Simulation summary

InGaZnO4 [P2/m, No. 10], Ga_Zn-O_i, Ga and Zn ordered in rows, charge 0, spin 1/2, about C1 symmetry, nucleus: O with 2 Ga at 1.82 to 1.88 Å and 1 Zn at 2.05 Å, 2.42 Å from the atom with the most spin
functional: HSE06
remark: this charge is never the stable one
isotropic ¹⁷O hyperfine coupling a: -23.4 MHz
axial ¹⁷O hyperfine coupling b (A∥ = a + 2b): -5.73 MHz
quadrupole coupling eQVzz/h of ¹⁷O: 4.14 MHz
field-gradient asymmetry η: 0.11
net spin on the atom (in its Voronoi cell): 0.032 electrons
net s spin on the atom (in its PAW sphere): 0.003 electrons

non-crystalline SiO2 with 4.1 surface OH groups per square nanometer, reaction O-H* + HfCp(NMe2)3 → O-Hf(C5H5)(NMe2)2* + HNMe2 (HfCp(NMe2)3 = (cyclopentadienyl)tris(dimethylamido)hafnium) at a full inhibitor layer of benzotriazole (bound by benzotriazole + OH* → C6H4N3* + H2O; 2.1 per nm²), less one molecule per cell,, surface cell area 1.45 nm², p = 10 Pa
functional: transition-state theory on r2SCAN+rVV10
remark: not checked against measurements; from a constrained structure, not a true saddle; one patch of a glass that a learned potential made; the reference layer relaxed to a lower form; the slab has a lower form; with estimated vibrations
log10 of the net rate per site in s⁻¹, ignoring competing reactions (150 °C): 4.0
log10 of the net rate per site in s⁻¹, ignoring competing reactions (250 °C): 2.7
log10 of the net rate per site in s⁻¹, ignoring competing reactions (350 °C): 1.5